formula; space group; functional; total magnetic moment per atom [μB/atom]
monoclinic Rh2IrO6; C2/m, #12; DFT-r2SCAN; 0.00
Bi4Ga2Se9; C2/m; r2SCAN+rVV10; 0.00
orthorhombic ZrBrCl2; Cmcm, #63; optB86b-vdW; 0.00
CrB-type ZrPd; -; DFT-PBEsol; 0.00
rhombohedral RbN3; R-3m, #166; r2SCAN+rVV10; 0.00
orthorhombic IrO3; Cmcm, #63; HSE06+D3; 0.00
hexagonal Ba3CdN; P63/mmc, #194; DFT-PBEsol; 0.11
triclinic GaSn2Br5; P-1, #2; DFT-r2SCAN; 0.00
V3MoP4; P63/mmc; DFT-r2SCAN; 0.00
tetragonal La2Al; I4/mcm, #140; DFT-r2SCAN; 0.00
tetragonal Hf3TcCl2; P4mm, #99; rev-vdW-DF2; 0.00
hexagonal Cs2Li(OH)3; P-62m, #189; DFT-r2SCAN; 0.00
monoclinic Na2GeS3; P21/c, #14; DFT-r2SCAN; 0.00
NaLi2Cu3Te3; Imm2; DFT-HSE06; 0.00
monoclinic SrGe2Se3; Cm, #8; r2SCAN+rVV10; 0.00
trigonal Li2ThCl6; P-31m, #162; r2SCAN+U; 0.00
tetragonal ordered LiI0.4Br0.6; I4/mmm, #139; DFT-r2SCAN; 0.00
tetragonal AgGaSiSe4; I-4, #82; DFT-r2SCAN; 0.00
hexagonal Na4ZnPCl3; P63/mmc, #194; DFT-r2SCAN; 0.00
gittinsite (CaZrSi2O7); -; DFT-r2SCAN; 0.00
trigonal CaIr2P2; P3221, #154; r2SCAN+rVV10; 0.00
NiAs-type NiBi; P63/mmc; r2SCAN+rVV10; 0.00
trigonal MgF2; P-31m, #162; DFT-r2SCAN; 0.00
tetragonal Ac2Hg3Ga5; P-4m2, #115; DFT-r2SCAN; 0.00